DFT results

tetragonal Lu4CuIn3 (No. 123) was studied in r²SCAN, where its energy of formation equals -0.46 eV per atom.